Computed values

PtNi$_{3}$Ge$_{2}$Si$_{2}$ (Pm, No. 6), +3% biaxial strain in the (001) plane by SevenNet-0 (machine-learned potential) → elastic strain energy 10.07 meV/atom, average in-plane stress (σ$_{xx}$ + σ$_{yy}$)/2 (tensile > 0) 3.855 GPa
intermetallic Au$_{3}$Cu$_{2}$Ag$_{3}$ (P$\bar{4}$m2, No. 115), +3% biaxial strain in the (001) plane, other dimensions held by EAM (force field) → elastic strain energy 23.56 meV/atom, average in-plane stress (σ$_{xx}$ + σ$_{yy}$)/2 (tensile > 0) 7.301 GPa
cadmium zinc tungsten oxide (CdZnW$_{2}$O$_{8}$) (P2, No. 3), +3% biaxial strain in the (010) plane by PET-OMat-S (machine-learned potential) → elastic strain energy 13.54 meV/atom, average in-plane stress (σ$_{xx}$ + σ$_{yy}$)/2 (tensile > 0) 5.669 GPa
barium zirconium titanium oxide (Ba$_{3}$ZrTi$_{2}$O$_{9}$) (Pmm2, No. 25), +2% uniaxial strain along [001] by r²SCAN → elastic strain energy 2.118 meV/atom, applied uniaxial stress (σ > 0 for tension) 2.660 GPa
tetragonal YOCl (P4/nmm), +3% biaxial strain in the (001) plane, other dimensions held by MACE-MPA-0 (machine-learned potential) → elastic strain energy 18.08 meV/atom, average in-plane stress (σ$_{xx}$ + σ$_{yy}$)/2 (tensile > 0) 5.286 GPa
intermetallic Al$_{2}$CoCu (P4/mmm, No. 123), +2.4% uniaxial strain along [110], other dimensions held by MACE-MPA-0 (machine-learned potential) → elastic strain energy 5.591 meV/atom, applied uniaxial stress (σ > 0 for tension) 5.836 GPa
PtNi3GeSi3 (Pm), -1% uniaxial strain along [100] by MACE-MPA-0 (machine-learned potential) → elastic strain energy 0.579 meV/atom, applied uniaxial stress (σ > 0 for tension) -1.401 GPa
AlOCl (Pmmn, No. 59), +2% uniaxial strain along [100], other dimensions held by r2SCAN+rVV10 → elastic strain energy 3.691 meV/atom, applied uniaxial stress (σ > 0 for tension) 4.245 GPa
cobalt nickel silicide (Co$_{4}$NiSi$_{10}$) (Immm, No. 71), +0.8% biaxial strain in the (001) plane by MACE-MPA-0 (machine-learned potential) → elastic strain energy 1.716 meV/atom, average in-plane stress (σ$_{xx}$ + σ$_{yy}$)/2 (tensile > 0) 2.576 GPa
rock-salt SrSe (Fm$\bar{3}$m, No. 225), +3% biaxial strain in the (001) plane, other dimensions held by PET-MAD-S 1.6 (machine-learned potential) → elastic strain energy 18.38 meV/atom, average in-plane stress (σ$_{xx}$ + σ$_{yy}$)/2 (tensile > 0) 2.928 GPa
GaAl$_{2}$N$_{2}$P (P2$_{1}$, No. 4), +3% uniaxial strain along [100], other dimensions held by PET-OMAD-S (machine-learned potential) → elastic strain energy 9.668 meV/atom, applied uniaxial stress (σ > 0 for tension) 7.653 GPa
Pt$_{6}$Ge$_{2}$Si (P$\bar{6}$2m, No. 189), +2% uniaxial strain along [1-100] by SevenNet-0 (machine-learned potential) → elastic strain energy -0.353 meV/atom, applied uniaxial stress (σ > 0 for tension) 0.344 GPa
copper indium telluride (CuInTe$_{2}$) (R3m, No. 160), +1.6% biaxial strain in the (0001) plane by PET-OMAD-S (machine-learned potential) → elastic strain energy 4.406 meV/atom, average in-plane stress (σ$_{xx}$ + σ$_{yy}$)/2 (tensile > 0) 1.448 GPa
CaMoS$_{2}$Cl (I$\bar{4}$m2, No. 119), -3% uniaxial strain along [100] by PET-OMAD-S (machine-learned potential) → elastic strain energy 4.389 meV/atom, applied uniaxial stress (σ > 0 for tension) -1.881 GPa
titanium tin selenide (TiSnSe$_{4}$), sheet, +1% biaxial strain in its plane by PET-OMat-S (machine-learned potential) → elastic strain energy 1.671 meV/atom, average in-plane stress σ$_{2D}$ (+ tensile, − compressive) 0.646 N/m
scandium aluminum nitride (ScAlN$_{2}$) (P4/mmm, No. 123), -2.4% biaxial strain in the (100) plane by revPBE → elastic strain energy 19.37 meV/atom, average in-plane stress (σ$_{xx}$ + σ$_{yy}$)/2 (tensile > 0) -13.09 GPa
InGa2AlO6 (Cm), -3% uniaxial strain along [100] by SevenNet-l3i5 (machine-learned potential) → elastic strain energy 4.279 meV/atom, applied uniaxial stress (σ > 0 for tension) -3.925 GPa
CrTiNbN3 (P3m1), -3% biaxial strain in the (0001) plane by PET-OMat-S (machine-learned potential) → elastic strain energy 18.42 meV/atom, average in-plane stress (σ$_{xx}$ + σ$_{yy}$)/2 (tensile > 0) -10.29 GPa
Bi$_{3}$SbTe$_{6}$ (Pm, No. 6), +4.5% biaxial strain in the (001) plane, other dimensions held by PBE+D3(BJ) (remark: doubtful) → elastic strain energy 35.13 meV/atom
beta-V$_{2}$N, -1% uniaxial strain along [11-20] by GFN1-xTB (tight binding) → elastic strain energy 0.423 meV/atom, applied uniaxial stress (σ > 0 for tension) -1.714 GPa
BaPd$_{2}$PAs (P4mm, No. 99), +1.5% shear strain between [001] and [100] by PET-OMat-S (machine-learned potential) → elastic strain energy 0.340 meV/atom, shearing stress 0.336 GPa
Hg$_{11}$Ga$_{4}$P$_{4}$Cl$_{16}$ (C2/m, No. 12), +2% uniaxial strain along [001] by LDA → elastic strain energy 0.797 meV/atom, applied uniaxial stress (σ > 0 for tension) 0.483 GPa
α-WO$_{3}$ (P4/nmm, No. 129), +1.5% shear strain between [001] and [110] by GGA-PBE → elastic strain energy 0.569 meV/atom, shearing stress 0.852 GPa
vacancy-ordered double perovskite Cs$_{2}$SnCl$_{6}$ (Fm$\bar{3}$m, No. 225), -1% biaxial strain in the (001) plane by GGA-PBEsol → elastic strain energy 0.392 meV/atom, average in-plane stress (σ$_{xx}$ + σ$_{yy}$)/2 (tensile > 0) -0.210 GPa
tin germanide (SnGe$_{13}$) (Cm, No. 8), -2% biaxial strain in the (010) plane by GGA-PBE → elastic strain energy 8.554 meV/atom, average in-plane stress (σ$_{xx}$ + σ$_{yy}$)/2 (tensile > 0) -2.803 GPa
Si$_{2}$CN$_{4}$ (Aea2, No. 41), +1.2% biaxial strain in the (001) plane by GGA-PBE → elastic strain energy 4.864 meV/atom, average in-plane stress (σ$_{xx}$ + σ$_{yy}$)/2 (tensile > 0) 4.895 GPa
SnSi4C5 (I-4m2), +1.5% biaxial strain in the (100) plane by GGA-PBEsol → elastic strain energy 7.489 meV/atom, average in-plane stress (σ$_{xx}$ + σ$_{yy}$)/2 (tensile > 0) 7.032 GPa
W$_{3}$MoGe$_{3}$Si$_{5}$ (P4mm, No. 99), -1.2% biaxial strain in the (001) plane by PET-OMAD-S (machine-learned potential) → elastic strain energy 5.670 meV/atom, average in-plane stress (σ$_{xx}$ + σ$_{yy}$)/2 (tensile > 0) -5.542 GPa
magnesium zinc oxide (MgZn$_{3}$O$_{4}$) (Amm2, No. 38), -3.6% uniaxial strain along [010] by GGA-PBEsol → elastic strain energy 5.910 meV/atom, applied uniaxial stress (σ > 0 for tension) -4.375 GPa
CsCaI2Br (Pmmm), +2% biaxial strain in the (001) plane, other dimensions held by LDA → elastic strain energy 5.410 meV/atom, average in-plane stress (σ$_{xx}$ + σ$_{yy}$)/2 (tensile > 0) 1.119 GPa
Ga2AlInAs3Sb (Pmm2), -1.5% biaxial strain in the (010) plane by GFN1-xTB (tight binding) → elastic strain energy 3.776 meV/atom, average in-plane stress (σ$_{xx}$ + σ$_{yy}$)/2 (tensile > 0) -1.640 GPa
Sr2RuSnO6 (I4/m), under uniaxial strain of -0.8% in the [001] direction by SevenNet-0 (machine-learned potential) → elastic strain energy 0.464 meV/atom, applied uniaxial stress (σ > 0 for tension) -1.411 GPa